First-principles data

With r²SCAN+U, we obtain for V2O3(OH)3 (space group P-1) an energy above the hull (EAH) of 46 meV per atom and a density of 3.04 g/cm3.